Computed values

Formula & Space group & System & Theory & Remark & Result \\
\hline
cubic boron nitride & - & zirconium dopant on a boron site (ZrB) & HSE06 & not converged with the cell's size; this method missed its lab check on levels & emission bandwidth at 300 K for hole capture by a center of charge 0 0.59 eV \\
N2 adsorbed on bare Rh(111) & - & coverage 1.01 per nm², intact & RPBE & - & shortest bond from adsorbate N to surface Rh 1.94 Å \\
gaseous MoO(acac) & - & name: (acetylacetonato)oxomolybdenum & r2SCAN-D4//ωB97X-D3(BJ) & not checked against measurements; a ground state's spin is unsure & vertical ionization potential 6.57 eV; adiabatic ionisation potential (AIP) 6.50 eV; electron affinity (vertical) 0.87 eV; adiabatic electron affinity 1.10 eV \\
alpha-quartz silicon(IV) oxide & - & germanium dopant on a silicon site paired with a hydrogen interstitial (Ge$_{Si}$–H$_{i}$), charge +1, C1 symmetry, local vibrational mode: the highest of 2, mainly a stretch of O-H & HSE06 at r2SCAN's lattice & rough, as the stretch pulls hard on its neighbours & harmonic vibrational frequency (72-site supercell, single k-point) 3455 1/cm \\
missing oxygen atom in amorphous In-Zn oxide with an In-to-Zn atomic ratio of 1:2 & - & 156-atom sample no. 2 & DD-PBE0 + transition-state theory with r2SCAN prefactors & a learned potential made the glass; not checked against measurements; corrected for the glass's own relaxation & diffusion activation energy of the defect (charge state +2, 100–400 °C) 1.16 eV; Arrhenius pre-exponential of the diffusivity as log10(D$_0$ in cm²/s), q = +2, T = 100–400 °C -0.5 \\
H$_2$_ads → 2 H_ads on Ir(111) (preadsorbed acac, 3.1 nm⁻²) & - & 1.61 nm² cell, acac: acetylacetonate & optB88-vdW//rev-vdW-DF2 & the same calculation in rev-vdW-DF2 missed its lab check on clean surfaces' barriers; the layer rearranges into a lower form than its reference; the layer has a lower arrangement that the search missed; the search may have missed a lower arrangement of the layer; no saddle, as the path falls straight to the products & proposed-path E$_{max}$ relative to infinitely separated product adsorbates 0.57 eV \\
low-density a-InGaZnO$_4$ (ρ = 5.24 g/cm³) & - & O atom (bonded to 1 In and 2 Ga; 3.95 Å from the defect) at interstitial H (charge -1; as H on metal; nearest metals In at 1.8 Å, Zn at 2.7 Å, Zn at 2.7 Å, Ga at 2.9 Å and Ga at 3.3 Å) & LAK on r2SCAN geometries & such values missed their lab check; a learned potential made the glass; usually not the lowest form at this charge & electric quadrupole coupling constant C_Q of the O-17 nucleus 4.97 MHz \\
polar orthorhombic (Pca21) ZrO2 with La on 6.25% of the cation sites and compensating vacancies on 1.56% of the O sites & - & (001) film at +3% biaxial strain, one quasi-random Zr30La2O63 cell, single domain, axis 1 the long one and 3 along the polarization as counted from fluorite & PBEsol & not checked against measurements & e$_{33}$ -2.53 C/m2; e$_{31}$ -4.05 C/m2; e$_{32}$ -2.60 C/m2; e$_{15}$ -0.85 C/m2; e$_{24}$ 0.31 C/m2 \\
a free-standing (01-11) film of 6 cation layers cut from hexagonal (P-3m1) La2O3 & - & indexed on a 3.9 × 3.9 × 6.1 Å cell, 2×1 cell, with 3 HCl taken up on each face per 55 Å² cell & r2SCAN+rVV10 & not checked against measurements; sensitive to the arrangement of H; the k-mesh can miss a band edge & electron affinity (EA) from the bulk conduction band minimum, higher-vacuum-level face 3.26 eV; depth of the bulk conduction band minimum below vacuum on the lower-vacuum-level side 3.22 eV \\
diamond cubic Si & Fd-3m & Zn on Si's site next to Zn on Si's site, charge 0, spin 1, about D3d symmetry, nucleus: Si with 3 Si at 2.34 to 2.36 Å and 1 Zn at 2.38 Å, with the most spin, mean of 6 alike & DD-PBE0 on HSE06 geometries & the ground state is unsure; probably depends on the cell's size & spin density integrated over the atom's Voronoi cell 0.103 electrons \\
reaction Al(CH$_3$)$_2$Cl* + ScCl$_3$* → Al(CH$_3$)$_2$Cl$_2$* + ScCl$_2$* on the Al/Sc-terminated Al$_3$Sc(111) surface & - & - & r2SCAN+rVV10//rev-vdW-DF2 & the same calculation in rev-vdW-DF2 missed its lab check; only an estimate, as no saddle converged & energy barrier measured from the isolated adsorbed reactants 1.20 eV \\
wurtzite Al$_{0.67}$Sc$_{0.33}$N with substitutional Zn (2.08% of cations) and substitutional O (2.08% of anions) & - & stress-free, one quasi-random Al31Sc16ZnN47O cell, single domain & r²SCAN & not checked against measurements & elastic tensor component C$_{11}$ 308 GPa; elastic tensor component C$_{12}$ 149 GPa; elastic tensor component C$_{13}$ 131 GPa; elastic tensor component C$_{33}$ 201 GPa; elastic tensor component C$_{44}$ 100 GPa \\
amorphous hydrogenated silicon carbide (a-SiC:H) containing 42 at.% hydrogen (Si$_{40}$C$_{44}$H$_{60}$ model) & - & reaction Si-CH3 + HF → Si-F + CH4 of one molecule with one Si-CH3 bond, at one 1.88 Å bond picked for a low transition state, with the attacked Si bonded to 2 C and 2 Si, and the leaving C to 3 H and 1 Si at angles of 108°, 109° and 114° to the bond & r2SCAN+rVV10 & this method missed its lab check on reaction energies; the glass is a bond-switching model & reaction energy ΔE (from the isolated molecule and bare glass, byproduct released as gas, negative if favorable) -1.69 eV \\
two-atom system of uncharged Si and Y in free space & - & lowest electronic state found, relative to the separate atoms & scalar-relativistic CCSD(T) & not checked against measurements & interatomic potential energy U(r) at r = 0.25 Å 6267.4 eV; interatomic potential energy U(r) at r = 0.3 Å 4081.6 eV; interatomic potential energy U(r) at r = 0.35 Å 2805.8 eV; interatomic potential energy U(r) at r = 0.4 Å 2020.4 eV; interatomic potential energy U(r) at r = 0.45 Å 1494.6 eV; interatomic potential energy U(r) at r = 0.5 Å 1103.6 eV \\
SiHBr$_2$(ads) → SiBr$_2$(ads) + H(ads) on Si-terminated NbSi$_2$(10$\bar{1}$2) & - & - & optB88-vdW//rev-vdW-DF2 & not checked against measurements & reaction energy for separately adsorbed reactants and products -0.24 eV \\
cubic yttrium sesquioxide & - & aluminum dopant on an yttrium site paired with a hydrogen interstitial (Al$_{Y}$–H$_{i}$), in its lowest form at each charge & HSE06 & not checked against measurements & defect relaxation volume in charge state +1 at E$_F$ = E$_{VBM}$ -7.4 Å3; relaxation volume of the defect with charge +1, electron chemical potential at the CBM -2.8 Å3; (dE_f/dε_∥)_min over orientations, (001) biaxial strain, tension positive, q = +1, E$_F$ = E$_{VBM}$ 45 meV/%; max. slope of formation energy vs. (001) biaxial tensile strain across orientational variants of the defect, q = +1, E$_F$ = VBM 98 meV/%; minimum ∂E$_{form}$/∂ε over orientations, uniaxial tension along [110] with lateral relaxation, charge state +1, Fermi level at E$_v$ -27 meV/%; maximum strain derivative of the defect formation energy over orientations, uniaxial tension along [110], charge state +1, Fermi level at the VBM 70 meV/% \\